short-circuited Mo(110)/wurtzite Al$_{0.67}$Sc$_{0.33}$N(0001)/Mo(110) capacitor, 8 cation planes thick, ordered alloy with zigzag chains of the rarer cation, bcc Mo strained to fit the film, abrupt single-domain model, with 1/3 H added for each outermost cation at its top interface, polarized toward the top interface, at the interface that the polarization points away from by r2SCAN+rVV10 (remark: not checked against measurements) → areal density of contacts from the film's N to the electrode's Mo 19.3 per nm², shortest length of contacts from the film's N to the electrode's Mo 2.06 Å, mean length of contacts from the film's N to the electrode's Mo 2.33 Å, areal density of contacts from the film's Al to the electrode's Mo 13.3 per nm², shortest length of contacts from the film's Al to the electrode's Mo 2.66 Å, mean length of contacts from the film's Al to the electrode's Mo 2.92 Å